DFT results

Calculations on an O atom (bonded to 2 Si at 1.62 to 1.68 Å with an angle of 117°; 3.1 Å from the defect's centre; 0.4 Å into the amorphous SiO2 from the interface) at a Ge dangling bond (backed by two Si and one Ge) (charge 0; spin moment 1 μB; 1.4 Å into the Si0.5Ge0.5 from the interface) in a stack of SiO2 on unstrained Si0.5Ge0.5(001) with HSE06 ΔSCF (remark: atoms' shifts narrowly missed their lab check; one small model of the interface; the alloy is an ordered stand-in; the mean of any spin-split line) yield a ΔEB(O 1s) relative to the same atom in the defect-free system of -0.03 eV.
Calculations on the (C_Si–Ga_Si) defect complex in α-quartz silicon dioxide (P3221) (charge -1, atom: O with 1 C at 1.33 Å and 1 Ga at 1.85 Å, 1.3 Å from the defect) with HSE06 ΔSCF on r²SCAN geometries (remark: such values missed their lab check) yield an O 1s BE shift vs. pristine crystal of -1.54 eV.
Calculations on an O atom (neighbours Zn at 1.93 Å (which has 4 O), Ga at 2.03 Å (5 O), In at 2.16 Å (6 O); 3.89 Å from the defect) at an O vacancy holding one H (charge -1; as H on metal; the missing O was bonded to 1 In, 1 Ga and 1 Zn; nearest metals Zn at 1.8 Å, In at 2.3 Å, Ga at 2.8 Å, Zn at 3.2 Å and Ga at 3.5 Å) in amorphous 1:3:2 indium-gallium-zinc oxide with HSE06 ΔSCF on r²SCAN geometries (remark: not checked against measurements; a learned potential made the glass; metals trap two of the electrons, and in HSE06 such forms are almost never as stable as charge +1; includes a lasting rearrangement of the glass; without the cell's charged background, about 0.2 eV higher per unit of positive charge) yield an O 1s core-level binding energy shift relative to the O average in the defect-free film of -0.67 eV.
Calculations on an O atom (in C5HF6O2, which has no bond to the surface; bonded to C; accepting an H bond from N; one of 2 alike) of reacted hexafluoroacetylacetone (enol) (split into C5HF6O2 (with no bond to the surface) and H (on N)) on (0001) face of AlN with three quarters of its outermost aluminum atoms bound to NH2 and the remainder to NH3 (surface coverage 1.00 nm⁻²) with r²SCAN ΔSCF on r²SCAN+rVV10 geometries (remark: not checked against measurements; the slab has an unscreened polarization field; other products may be lower) yield a core-level O 1s binding-energy shift (relative to O bonded to C in gaseous Hhfac) of -3.96 eV, an initial-state part of the O 1s shift (relative to O bonded to C in gaseous Hhfac) of -2.80 eV and a final-state (screening) part of the O 1s shift (relative to O bonded to C in gaseous Hhfac) of -1.16 eV.
With PBEsol ΔSCF on r²SCAN+rVV10 geometries, we obtain for an O atom (bonded to H and C, and to Ga of the surface; donating an H bond to O) of intact adsorbed MeOH on amorphous InGaZnO4 with 6.9 OH per nm² (coverage 0.86 per nm²) (remark: not checked against measurements; one small patch, and a learned potential made the glass; the surface is metastable, as it has a lower form; at best metastable, as a reacted form is lower) a chemical shift ΔEb of the O 1s binding energy relative to O bound to H and C in gaseous methyl alcohol of -1.01 eV.
With LAK ΔSCF on r²SCAN geometries, we obtain for the O atom (of those within 4 Å) whose 1s level changes most at an O vacancy (charge 0) in amorphous Ga-Zn oxide (Ga:Zn = 5:1) (remark: not checked against measurements; a learned potential made the glass) an average O 1s chemical shift from the mean oxygen binding energy in the defect-free film (7 sites) of -0.63 eV, a shift in O 1s core-electron binding energy (ΔCEBE) from the O average of the film without defects, minimum of 7 sites of -1.39 eV, a XPS binding-energy shift of O 1s from the oxygen average in the defect-free film (highest value among 7 sites) of -0.06 eV and a 1σ spread of the O 1s core-level binding-energy shift over 7 sites of 0.54 eV.
Calculations on an O atom (neighbours Ga at 1.85 Å (which has 3 O), Zn at 1.99 Å (4 O), In at 2.17 Å (5 O); 2.41 Å from the defect) at an O vacancy (charge 0; the missing O was bonded to 1 In, 2 Ga and 1 Zn; nearest metals Ga at 1.7 Å, Ga at 1.7 Å, Zn at 1.8 Å, In at 2.7 Å and Ga at 3.2 Å) in amorphous 1:3:6 indium-gallium-zinc oxide with r²SCAN ΔSCF (remark: not checked against measurements; a learned potential made the glass) yield an O 1s core-level binding energy shift relative to the O average in the defect-free film of -0.06 eV.
Calculations on an O atom (of a hydroxyl; neighbours Zn at 1.93 Å (which has 4 O), Zn at 2.20 Å (4 O), In at 2.37 Å (3 O); H at 0.994 Å; 0.99 Å from the defect) at interstitial H (charge -1; as a hydroxyl; nearest metals Zn at 2.5 Å, Zn at 2.5 Å, In at 2.6 Å, In at 2.9 Å and In at 3.0 Å) in amorphous 4:2:3 indium-gallium-zinc oxide with HSE06 ΔSCF on r²SCAN geometries (remark: a learned potential made the glass; it may ionize in a larger cell; metals trap two of the electrons, and in HSE06 such forms are almost never as stable as charge +1; without the cell's charged background, about 0.2 eV higher per unit of positive charge) yield an O 1s core-level binding energy shift relative to the O average in the defect-free film of 1.01 eV.
With PBEsol ΔSCF on HSE06 geometries, we obtain for an O atom (bonded to 1 Al at 1.74 Å, 1 Ga at 1.85 Å and 1 Zn at 2.01 Å; 4.0 Å from the defect's centre; 1.1 Å into the amorphous InGa3Zn2O8 from the interface) at an O vacancy with added 2 H (charge +4; 1.1 Å into the amorphous Al2O3 from the interface) in a stack of amorphous Al2O3/amorphous InGa3Zn2O8 heterostructure (remark: atoms' shifts narrowly missed their lab check; one small model of the interface; includes a wider rearrangement of the stack; atoms move off their sites; the passivant doesn't stay bonded at the defect) a ΔEB(O 1s) relative to the same atom in the defect-free system of 1.01 eV, a ΔEB^initial(O 1s) vs. the same atom without the defect of 0.73 eV and a final-state relaxation contribution to the O 1s BE shift vs. the same atom with no defect of 0.28 eV.
With PBEsol ΔSCF on HSE06 geometries, we obtain for an O atom (bonded to 1 Si at 1.61 Å and 2 Hf at 2.20 to 2.34 Å; 4.7 Å from the defect's centre; 0.2 Å into the monoclinic HfO2 from the interface) at an O vacancy with 2 La in place of 2 Hf beside it (charge -2; 1.0 Å into the monoclinic HfO2 from the interface) in a stack of layer of (001)-oriented m-HfO2 with an amorphous SiO2 underlayer (remark: atoms' shifts narrowly missed their lab check; one small model of the interface; includes a wider rearrangement of the stack) an O 1s core-electron binding energy (CEBE) minus its mean inside the monoclinic HfO2 without the defect of 0.09 eV, an initial-state part of the O 1s XPS chemical shift, measured from the mean line position within the monoclinic HfO2 with the defect absent of -0.58 eV and a final-state contribution to the O 1s core-level shift relative to the average line inside defect-free monoclinic HfO2 of 0.67 eV.
Calculations on an O atom (bonded to C and Hf; accepting an H bond from O) of intact adsorbed Hf(OMe)4 on hydroxylated monoclinic HfO2(-111), with 2.3 terminal OH and 2.3 bridging OH per nm² (coverage 0.76 per nm²) with PBEsol ΔSCF on r²SCAN+rVV10 geometries (remark: not checked against measurements; a bond of the surface opens) yield an O 1s binding energy shift relative to O bonded to C and Hf in gas-phase Hf(OMe)4 of -0.87 eV.
With HSE06 ΔSCF on r²SCAN+rVV10 geometries, we obtain for an O atom (in C3CoNO4; bonded to C; one of 3 alike) of reacted Co(CO)3(NO) (inserted into a surface Si-Si bond) on Si(100)-(2×1), with one H on each dimer atom (coverage 0.85 per nm²) (remark: not checked against measurements; other products may be lower; less sure, as electrons probably drifted into a level that the hole pulls down) an O 1s core-electron binding energy shift (ΔCEBE) relative to O bound to C in an isolated Co(CO)3(NO) molecule of -1.80 eV.